First-principles data

Calculations on Si with 3 added C and 2 added N (configuration 622329) with PBEsol yield an E_rel (start = 0) of -1.84 eV.